| Crystal | Symmetry | Case | Functional | Remark | net magnetic moment of the defect with charge +6 [μ_B] |
|---|---|---|---|---|---|
| monoclinic HfO2 | P21/c, #14 | C substitutional on O neighboring a Sn substitutional on Hf (CO–SnHf) | HSE06 | the host may rearrange around C_O–Sn_Hf(+6); C_O–Sn_Hf(+6) may not be converged | 0 |